Computed values

[r2SCAN+rVV10] amorphous SiO2 with 4.1 OH per nm², etch step (*O)3Si(OH) + H2O(g) → (*O)2Si(OH)2 + *OH (H2O breaking the Si-O back bond), at a site where one Si atom starts bonded to O at 1.59, O at 1.61, O at 1.64, O at 1.65 Å, 1.45 nm² cell (remark: this method missed its lab check on barriers; a higher saddle may lie on the way; one patch of a glass that a learned potential made; one site of one small amorphous model; the surface is metastable, as it has a lower form): activation barrier relative to the adsorbed state = 1.60 eV, TS energy relative to separated reactants = 0.85 eV, activation energy of the reverse reaction = 1.97 eV
[HSE06-D3(BJ)//r2SCAN+rVV10] strained Si(001)-2x1:H (+1.5% in-plane, negative for compression), reaction SiCl2(g) + H* → SiHCl2* (insertion in a surface bond) at a surface Si atom, A = 2.44 nm² per surface cell (remark: not checked against measurements): activation barrier relative to the adsorbed state = 0.76 eV, transition state energy with respect to the isolated reactants = -0.20 eV, activation energy of the reverse reaction = 1.99 eV, overall kinetic barrier (largest cumulative energy climb between any state and a later one) = 0.76 eV